Calculated properties

With DFT (PBE), we obtain for a LaMnSi₂(001) slab (space group Cmcm, no. 63) (thickness t = 6.0 Å) a surface energy of 1.32 J/m2.
With CHGNet 0.3.0 (machine-learned potential), we obtain for an In₂AlP₂Sb(010) slab (space group Imm2, no. 44) (thickness t = 10.7 Å) a surface energy of 0.23 J/m2.
With DFT (PBEsol), we obtain for an AlNb₂(112̄0) slab (space group P6₃/mmc, no. 194) (thickness t = 7.0 Å) a surface energy of 2.24 J/m2.
With optB88-vdW, we obtain for a B1 LiCl(110) slab (thickness t = 3.6 Å) a surface energy of 0.45 J/m2.
Calculations on a TiTaGeSi₃(100) slab (space group C2, no. 5) (thickness t = 4.2 Å) with MACE-MPA-0 (machine-learned potential) yield a surface energy of 1.48 J/m2.
Calculations on an Ir₂Se₃(010) slab (space group Pbcn, no. 60) (thickness t = 9.5 Å) with DFT (PBEsol) yield a surface energy of 1.26 J/m2.
With PW91, we obtain for the (010) surface of BiSI (space group Pnma) (8.3 Å film) (remark: doubtful: it includes the strain energy of another functional's geometry) a surface energy of 0.20 J/m2.
With optB88-vdW, we obtain for a Cd₄ZnS₂Se₃(100) slab (space group Imm2, no. 44) (thickness t = 6.2 Å) (remark: doubtful: it includes the strain energy of another functional's geometry) a surface energy of 0.51 J/m2.
With DFT (PBE), we obtain for a BeAgGaS₃(100) slab (space group P1̄, no. 2) (thickness t = 14.6 Å) (remark: doubtful: it includes the strain energy of another functional's geometry) a surface energy of 0.60 J/m2.
With DFT (PBEsol), we obtain for a NiFe(112̄0) slab (space group R3̄m, no. 166) (thickness t = 6.2 Å) a surface energy of 2.63 J/m2.
With DFT (PBE), we obtain for a SnSi₂CGe₂(100) slab (space group Imm2, no. 44) (thickness t = 5.8 Å) a surface energy of 1.02 J/m2.
With DFT (PBEsol), we obtain for a β-Si₃N₄(0001) slab (thickness t = 7.3 Å) (remark: doubtful: it includes the strain energy of another functional's geometry) a surface energy of 2.88 J/m2. Experimentally, Si3N4 (phase not stated) has a mean surface energy of 1.8 J/m² (clean powder surface).
With DFT (PBEsol), we obtain for a LiBiI₄(110) slab (space group Imma, no. 74) (thickness t = 12.5 Å) a surface energy of 0.20 J/m2.
With DFT (PBE), we obtain for an InAl₂P₃(010) slab (space group Imm2, no. 44) (thickness t = 12.0 Å) a surface energy of 0.88 J/m2.
Calculations on a CuCrAsBr(112̄0) slab (space group R3m, no. 160) (thickness t = 5.6 Å) with DFT (PBE) yield a surface energy of 0.28 J/m2.
Calculations on an InGaS₃(112̄0) slab (space group R3c, no. 161) (thickness t = 6.4 Å) with PBEsol+D3(BJ) (remark: doubtful: it includes the strain energy of another functional's geometry) yield a surface energy of 0.75 J/m2.
Calculations on an Ag₂CuSn(100) slab (space group Pmn2₁, no. 31) (thickness t = 4.6 Å) with DFT (r2SCAN) (remark: doubtful: it includes the strain energy of another functional's geometry) yield a surface energy of 0.71 J/m2.
With MACE-MPA-0 (machine-learned potential), we obtain for a PtNiSi₂(110) slab (space group P4mm, no. 99) (thickness t = 9.2 Å) a surface energy of 0.91 J/m2.
Calculations on an ordered InAs₀.₅Sb₀.₅(112̄0) slab (space group P3m1, no. 156) (thickness t = 4.5 Å) with DFT (PBE) yield a surface energy of 0.27 J/m2.
Calculations on a TiNbO₄(100) slab (space group Cmmm, no. 65) (thickness t = 13.2 Å) with DFT (PBEsol) yield a surface energy of 0.73 J/m2.
With DFT (PBE), we obtain for an InGaAsSb(112̄0) slab (space group P3m1, no. 156) (thickness t = 8.7 Å) a surface energy of 0.37 J/m2.
With DFT (PBEsol), we obtain for a TaTiC₂(110) slab (space group P4/mmm, no. 123) (thickness t = 8.8 Å) a surface energy of 1.78 J/m2.
With DFT (PBE), we obtain for a monoclinic Ag₂CO₃(001) slab (thickness t = 14.8 Å) (remark: doubtful: it includes the strain energy of another functional's geometry) a surface energy of 0.35 J/m2.
With DFT (PBEsol), we obtain for the (100) surface of MgZnF4 (space group P-421m) (7.1 Å film) a surface energy of 0.80 J/m2.
Calculations on a Ta₂WCN₂(010) slab (space group Amm2, no. 38) (thickness t = 8.8 Å) with DFT (PBEsol) yield a surface energy of 3.71 J/m2.
Calculations on the (010) surface of Ca2PtZn (space group Amm2) (6.3 Å film) with DFT (PBEsol) (remark: doubtful: it includes the strain energy of another functional's geometry) yield a surface energy of 0.86 J/m2.
With DFT (PBE), we obtain for a KNaGeF₆(110) slab (space group F4̄3m, no. 216) (thickness t = 8.8 Å) a surface energy of 0.29 J/m2.
Calculations on the (11-20) surface of Ga2NAs (space group P3m1) (5.4 Å film) with PET-OMAD-S (machine-learned potential) yield a surface energy of 0.39 J/m2.
With DFT (PBE), we obtain for an AuCdSb(110) slab (space group F4̄3m, no. 216) (thickness t = 7.1 Å) a surface energy of 0.48 J/m2.
Calculations on a D011 NiAl₃(010) slab (thickness t = 11.1 Å) with DFT (PBE) yield a surface energy of 1.52 J/m2.
Calculations on the (10-10) surface of C14 HfAl2 (space group P63/mmc) (9.1 Å film) with DFT (PBE) yield a surface energy of 1.68 J/m2.
With MEAM (force field), we obtain for a MnFe₂Co₂(001) slab (space group C2/m, no. 12) (thickness t = 4.5 Å) a surface energy of 2.15 J/m2.